DFT results

SevenNet-l3i5 (machine-learned potential) run on C4NZr8 (P-4m2, no. 115) finished: heat of formation = -0.83 eV atom⁻¹
WC run on HfPbSe3 (Amm2, no. 38) (remark: doubtful: it includes the strain energy of another functional's geometry) finished: heat of formation = -0.84 eV atom⁻¹
LDA run on Cu2GaMn (F-43m, no. 216) finished: heat of formation = 0.05 eV atom⁻¹
mBEEF run on CSe2 (Pa-3) (remark: doubtful: it includes the strain energy of another functional's geometry) finished: heat of formation = 0.68 eV atom⁻¹
r²SCAN run on RuPt3 (Pm-3m) finished: heat of formation = 0.07 eV atom⁻¹
WC run on ordered ZnSe0.5Te0.5 (Pmmn, no. 59) (remark: doubtful: it includes the strain energy of another functional's geometry) finished: heat of formation = -0.28 eV atom⁻¹
r2SCAN+rVV10 run on C2CdFeO6 (R-3, no. 148) (remark: doubtful: it includes the strain energy of another functional's geometry) finished: heat of formation = -1.50 eV atom⁻¹
r²SCAN run on Hf2BiSb3 (Fmm2) finished: heat of formation = -0.37 eV atom⁻¹
BEEF-vdW run on Cu2AlGaO4 (P-6m2) finished: heat of formation = -1.74 eV atom⁻¹
HSE06 run on Co4CuTi3 (R-3m, no. 166) finished: heat of formation = -0.08 eV atom⁻¹
PET-OMat-S (machine-learned potential) run on Co2Pt3 (R-3m, no. 166) finished: heat of formation = 0.00 eV atom⁻¹
LDA run on CCa2Fe2Pb2 (C2/m, no. 12) (remark: doubtful: it includes the strain energy of another functional's geometry) finished: heat of formation = -0.16 eV atom⁻¹